- the gas-phase dissociative ionization e⁻ + FeOF → FeO + F⁺ + 2 e⁻: CCSD(T)//ωB97X-D3(BJ) (remark: not checked against measurements; some of this molecule's thresholds have a large triples correction; a ground state's spin is unsure) thermodynamic threshold (T = 0 K) 22.58 eV
- gas-phase dissociative electron attachment e⁻ + GaMe2(OCH2CF3) → GaMe(OCH2CF3) + CH3⁻: r²SCAN-D4//ωB97X-D3(BJ) (remark: not checked against measurements) thermodynamic threshold (T = 0 K) 3.09 eV
- the gas-phase ion-pair formation e⁻ + EtOH → CH2CH2OH⁺ (rearranged) + H⁻ + e⁻, parent molecule: ethanol: PBE0-D3(BJ)//ωB97X-D3(BJ) (remark: not checked against measurements) thermodynamic threshold (T = 0 K) 9.99 eV
- gas-phase dissociative ionization e⁻ + BMe3(NCMe) → BMe2(NCMe)⁺ + CH3 + 2 e⁻, NCMe: acetonitrile: r²SCAN-D4//ωB97X-D3(BJ) (remark: not checked against measurements) thermodynamic threshold (T = 0 K) 8.14 eV
- gas-phase ion-pair formation e⁻ + RhMe3 → RhMe2⁺ + CH3⁻ + e⁻: CCSD(T)//ωB97X-D3(BJ) (remark: not checked against measurements; a ground state's spin is unsure) thermodynamic threshold (T = 0 K) 10.49 eV
- the gas-phase dissociative ionization e⁻ + AsCl2(NEt2) → AsCl2⁺ + NEt2 + 2 e⁻: PBE0-D3(BJ)//ωB97X-D3(BJ) (remark: not checked against measurements) thermodynamic threshold (T = 0 K) 11.10 eV
- gas-phase dissociative ionization e⁻ + SiH3(nBu) → SiH3 + nBu⁺ (rearranged) + 2 e⁻: CCSD(T)//ωB97X-D3(BJ) (remark: not checked against measurements) thermodynamic threshold (T = 0 K) 10.74 eV
- the gas-phase dissociative electron attachment e⁻ + AsH2Me → AsH2⁻ + CH3: r²SCAN-D4//ωB97X-D3(BJ) (remark: not checked against measurements) thermodynamic threshold (T = 0 K) 1.28 eV
- the gas-phase dissociative ionization e⁻ + MnO(OH)2 → MnO(OH) + OH⁺ + 2 e⁻: r²SCAN-D4//ωB97X-D3(BJ) (remark: not checked against measurements) thermodynamic threshold (T = 0 K) 16.78 eV
- O-atom loss on electron ionization of gaseous SbOF₂ (products: SbF₂⁺ + O + 2 e⁻): r²SCAN-D4//ωB97X-D3(BJ) (remark: not checked against measurements) thermodynamic threshold (T = 0 K) 12.04 eV
- gas-phase dissociative electron attachment e⁻ + Zr(tBu)Cl3 → Zr(tBu)Cl2⁻ (rearranged) + Cl: ωB97M-V//ωB97X-D3(BJ) (remark: not checked against measurements; a ground state's spin is unsure; spin-contaminated) thermodynamic threshold (T = 0 K) 4.16 eV
- gas-phase ion-pair formation e⁻ + GeMe → Ge⁺ + CH3⁻ + e⁻: r²SCAN-D4//ωB97X-D3(BJ) (remark: not checked against measurements) thermodynamic threshold (T = 0 K) 10.58 eV